Calculated properties

Within r2SCAN ΔSCF on r2SCAN+rVV10 geometries, a C atom (bonded to 3 H and N; one of 2 alike) of intact adsorbed SiH3(NMe2) on amorphous HfO2 surface with OH at an areal density of 6.7 nm⁻² (0.84 nm⁻² coverage) (remark: not checked against measurements; one small patch, and a learned potential made the glass) is found to have a core-level C 1s binding-energy shift (relative to C bonded to 3 H and N in gaseous SiH3(NMe2)) of -1.07 eV, an initial-state part of the C 1s shift (relative to C bonded to 3 H and N in gaseous SiH3(NMe2)) of 0.22 eV and a final-state (screening) part of the C 1s shift (relative to C bonded to 3 H and N in gaseous SiH3(NMe2)) of -1.29 eV. A C atom (in CHO2Ru; bonded to H and 2 O) of the adsorbed product of the step O-Ru(C5H5)* + HCOOH → O-Ru(O2CH)* + CpH (earlier: RuCp2 binds at O-H and loses Cp as CpH) on α-cristobalite SiO2(101) surface with 4.9 single silanol groups per nm² (0.61 nm⁻² coverage) was studied in HSE06 ΔSCF on r2SCAN+rVV10 geometries (remark: not checked against measurements; the product may have lower forms; less sure, as electrons probably drifted into a level that the hole pulls down), where its C 1s core-level shift relative to C bonded to H and 2 O in gas-phase HCOOH equals -1.63 eV. Within HSE06 ΔSCF on r2SCAN+rVV10 geometries, a C atom (in C2H5S; bonded to 2 H, C and S) of reacted EtSH (split into C2H5S (on Al) and H (on O)) on bare non-crystalline Al2O3 (0.90 nm⁻² coverage) (remark: not checked against measurements; one small patch, and a learned potential made the glass; other products may be lower) is found to have a carbon 1s core-level binding energy shift relative to C with 2 H, C and S neighbours in gaseous EtSH of -1.20 eV. A C atom (in C9H24N3Zr; bonded to 3 H and C; one of 3 alike) of the adsorbed product of the step N-H* + Zr(NEtMe)4 → N-Zr(NEtMe)3* + HNEtMe on β-Si3N4(0001) with 6.0 NH2 and 6.0 NH per nm² (coverage 0.67 per nm²) was studied in HSE06 ΔSCF on r2SCAN+rVV10 geometries (remark: not checked against measurements; the product may have lower forms), where its ΔBE(C 1s) relative to the C bonded to 3 H and C in gaseous tetrakis(ethylmethylamino)zirconium equals -1.23 eV. A C atom (bonded to 1 O at 1.43 Å and 3 Si at 1.90 to 1.95 Å; 3.0 Å from the defect's centre; 0.8 Å into the 4H-SiC from the interface at the C face (000-1) of 4H-SiC) at interstitial H (charge +1; at the interface at the C face (000-1) of 4H-SiC) in a stack of nitrided SiO2 film on the polar 4H-SiC surfaces was studied in HSE06 ΔSCF (remark: atoms' shifts narrowly missed their lab check; one small model of the interface), where its defect-induced shift in the C 1s binding energy of the same atom equals 0.54 eV. Within HSE06 ΔSCF on r2SCAN+rVV10 geometries, a C atom (bonded to H and 2 C; one of 3 alike) of intact adsorbed pyridine on Si(111):F with a single F on every topmost Si atom (0.87 nm⁻² coverage) (remark: not checked against measurements; an idealized termination; less sure, as electrons probably drifted into a level that the hole pulls down) is found to have a shift in C 1s binding energy relative to C with H and 2 C neighbours in gas-phase pyridine, averaged over 3 such atoms of 1.17 eV.